DFT results

| crystal | symmetry | system | method | remark | result |
|---|---|---|---|---|---|
| diamond-cubic germanium | Fd-3m | boron interstitial, q = +1 | DFT-PBEsol | from a small supercell, whose images affect the defect strongly; the host's gap nearly or wholly closes in this functional; the force constants are rough | minimum principal value of the onsite force-constant tensor Φ_ii of the boron atom 5.7 eV/Å²; on-site IFC of B (intermediate axis) 5.7 eV/Å²; largest eigenvalue of the on-site force-constant matrix of B 11.9 eV/Å² |
| splitting of chemisorbed CH2CHCHCH2 into adsorbed CH2CHCHCH and a hydrogen adatom on Al-terminated θ-CuAl2(001) | - | - | rev-vdW-DF2 | this method missed its lab check | E_TS − E_IS, with the adsorbed reactant as initial state 1.69 eV; transition-state energy relative to the gas-phase reactant -0.12 eV |
| layered hexagonal (held flat) ZnO with Cd on 8.33% of the cation sites | - | stress-free, one quasi-random Zn44Cd4O48 cell | DFT-PBEsol | not checked against measurements | unit-cell parameter a 3.443 angstrom; cell length c 4.521 angstrom |
| OH-terminated α-cristobalite SiO2(101) with 4.9 single Si-OH groups per nm² | - | band of the O-H stretch of weakly hydrogen-bonded OH bonded to Si (2 modes per cell) at the reacting site before the step O-H* + SiPh(OMe)3 → O-SiPh(OMe)2* + MeOH, simulation cell of 1.6 nm² | DFT-PBEsol | not checked against measurements; rough, from few k-points | absolute IR intensity A per cell (E ∥ surface, both directions summed) 1100 km/mol |